First-principles data

formula  symmetry  system  method  result
SrSnO3  Cmcm  Bi substituting for Sn, 1 in 6  DFT-r2SCAN  energy of substitution 2.9 eV
ScSnTe  P4/nmm  -  DFT-PBEsol  average volume per atom 24 Å^3/atom
Ge4Si  C2/m  -  PET-OMat-S (machine-learned potential)  ΔE_f 0.0 eV per atom
MnPt4PdAs  P4/mmm  Re-on-Mn substitution, 1 out of 4  DFT-PBEsol  a 3.932 angstrom; c 7.003 angstrom; ⟨d_NN⟩ (dopant site, 12-fold coordination) 2.736 angstrom; per-atom volume change ΔV/V_0 0.543 %